Simulation summary

With r2SCAN ΔSCF on r2SCAN+rVV10 geometries, we obtain for a C atom (in C2H6N; bonded to 3 H and N; 0.2 Å above the adsorbate-free surface's top heavy atom; one of 2 alike) of reacted Sn(NMe2)4 (split into C7H21N3Sn (with CH3 from the slab, with no bond to the surface) and C2H6N (on Si)) on CH3-functionalized α-cristobalite SiO2(101) with 4.9 Si–CH3 sites/nm² (adsorbate coverage of 0.61 per nm²) (remark: not checked against measurements; other products may be lower) a shift in C 1s binding energy from that of C bonded to 3 H and N in tetrakis(dimethylamido)tin(IV) vapour of -0.92 eV, an initial-state contribution to ΔEB(C 1s), referenced to the C site with one N and 3 H neighbors in Sn[N(CH3)2]4(g) of -0.09 eV and a final-state (screening) part of the C 1s shift (relative to C bonded to 3 H and N in gaseous Sn(NMe2)4) of -0.83 eV.